{"compound": "tetragonal P42/nmc phase of HfO2 with 12.5% of its cations replaced by La, one adjacent cation plane after another along the c axis of the polar phase, and 3.12% of its O atoms removed for charge neutrality", "system": "stress-free, Hf28La4O62 cell", "method": "DFT (PBEsol)", "remark": "not checked against measurements; the tetragonal cell is distorted, and is tetragonal only on average; the cell is held, and may deform if free", "mean optical permittivity": 5.10}
{"compound": "t-phase Hf0.5Zr0.5O2 (space group P42/nmc) with 6.25 cation% Zn and 6.25 cation% W", "system": "stress-free, one quasi-random Hf14Zr14Zn2W2O64 cell", "method": "r2SCAN+rVV10", "remark": "not checked against measurements; the tetragonal cell is distorted, and is tetragonal only on average; the cell is held, and may deform if free", "mean optical permittivity": 4.97}